Simulation summary

Bi<sub>2</sub>CdZnO<sub>4</sub>Cl<sub>2</sub> (Pm); r2SCAN+D4; formation energy: -1.44 eV/atom
CuAu<sub>3</sub>Al<sub>2</sub> (Pmc2<sub>1</sub>); DFT-r2SCAN; formation energy: -0.26 eV/atom
V<sub>3</sub>W<sub>2</sub>Re<sub>2</sub>Os<sub>2</sub>Al (I4/mmm); DFT-r2SCAN; formation energy: -0.31 eV/atom
PdIn<sub>32</sub>Sn<sub>8</sub>S<sub>31</sub> (R3); HSEsol; formation energy: -0.58 eV/atom
MnO<sub>2</sub> (Pbca); r2SCANh; formation energy: -1.87 eV/atom; vs experiment: MnO2 (pyrolusite, P42/mnm): formation enthalpy = -520 kJ/mol (298 K)
V6ReFe (I4/mmm); DFT-r2SCAN; formation energy: -0.17 eV/atom
TaNb<sub>2</sub>Bi (P4/nmm); DFT-r2SCAN; formation energy: -0.03 eV/atom
La<sub>5</sub>IrS<sub>4</sub> (I4/m); DFT-r2SCAN; formation energy: -2.09 eV/atom
CaY<sub>2</sub>ZnAl<sub>2</sub>Hf<sub>2</sub>O<sub>12</sub> (I-42d); HSEsol; formation energy: -3.40 eV/atom
Li<sub>3</sub>Hf<sub>9</sub>Ni<sub>3</sub>Pd<sub>5</sub>PtAl<sub>3</sub>Sn<sub>6</sub> (Cm); DFT-r2SCAN; formation energy: -0.70 eV/atom
Au6PbSn (P4/nmm); r2SCAN+rVV10; formation energy: 0.02 eV/atom
RbAgIn<sub>2</sub>O<sub>4</sub> (P-6m2); DFT-r2SCAN; formation energy: -1.50 eV/atom
Ca<sub>7</sub>Mn<sub>16</sub>BeAs<sub>16</sub> (Cm); DFT-HSE06; formation energy: -0.83 eV/atom
NbSb (P4/n); DFT-r2SCAN; formation energy: -0.27 eV/atom
Zn<sub>9</sub>O<sub>8</sub>F<sub>2</sub> (P-4m2); DFT-r2SCAN; formation energy: -1.75 eV/atom
HfMoN (P4/nmm); DFT-r2SCAN; formation energy: -1.28 eV/atom
Ag<sub>2</sub>MoO<sub>5</sub> (P-1); r2SCAN+U; formation energy: -1.04 eV/atom
LiAlCr<sub>3</sub>VO<sub>8</sub> (R3m); r2SCAN+U; formation energy: -2.59 eV/atom
Fe3CrN4 (P-4m2); DFT-r2SCAN; formation energy: -0.28 eV/atom
Pd<sub>5</sub>GeTe<sub>2</sub> (I4/mmm); DFT-r2SCAN; formation energy: -0.22 eV/atom
YAgScGaO<sub>5</sub> (P31m); DFT-r2SCAN; formation energy: -2.76 eV/atom
MgBeSiB<sub>5</sub> (P2<sub>1</sub>/c); DFT-r2SCAN; formation energy: -0.07 eV/atom
MgPd2Sb (Fm-3m); DFT-r2SCAN; formation energy: -0.59 eV/atom
PdAg<sub>4</sub>Au<sub>7</sub> (P2/m); DFT-r2SCAN; formation energy: -0.08 eV/atom